DFT results

- Sr2InGaO5 [Cmc21]: DFT-HSE06 high-frequency relative permittivity 3.67, optical index n 1.92, birefringence Δn 0.074, electronic zero-frequency reflectivity R(0) 0.099, α_el 13.8 Å³ per formula unit
- AlSr2O3F [#129]: DFT-HSE06 high-frequency relative permittivity 3.00, optical index n 1.73, birefringence Δn 0.015, electronic zero-frequency reflectivity R(0) 0.072, α_el 8.74 Å³ per formula unit
- ZnBa2Si2O7 [#15]: DFT-r2SCAN high-frequency relative permittivity 2.99, ionic part of the relative permittivity 6.01, optical index n 1.73, birefringence Δn 0.023, electronic zero-frequency reflectivity R(0) 0.072, α_el 17.0 Å³ per formula unit
- IrNiBa2O6 [#225]: DFT-HSE06 high-frequency relative permittivity 5.85, optical index n 2.42, birefringence Δn 0.000, electronic zero-frequency reflectivity R(0) 0.172, α_el 19.3 Å³ per formula unit
- MnBaAsF [#129]: PBEsol+U high-frequency relative permittivity 6.82, ionic part of the relative permittivity 7.27, optical index n 2.61, birefringence Δn 0.552, electronic zero-frequency reflectivity R(0) 0.199, α_el 13.7 Å³ per formula unit
- CsZr2As3O12 [#167]: DFT-r2SCAN high-frequency relative permittivity 3.12, ionic part of the relative permittivity 7.31, optical index n 1.77, birefringence Δn 0.049, electronic zero-frequency reflectivity R(0) 0.077, α_el 29.4 Å³ per formula unit
- MgF2 [I41/amd]: DFT-HSE06 high-frequency relative permittivity 1.83, optical index n 1.35, birefringence Δn 0.008, electronic zero-frequency reflectivity R(0) 0.022, α_el 1.86 Å³ per formula unit [observed: MgF2 (P42/mnm): refractive index = 1.35 (at 4000 nm), size of the birefringence = 0.012 (single crystal, at 589.3 nm); MgF2 (rutile, P42/mnm): electronic permittivity = 1.91]
- MoV2O8 [#12]: DFT-r2SCAN (remark: has imaginary modes) high-frequency relative permittivity 7.84, optical index n 2.80, birefringence Δn 0.118, electronic zero-frequency reflectivity R(0) 0.224, α_el 22.8 Å³ per formula unit, frequency of the highest polar LO mode 1037 cm-1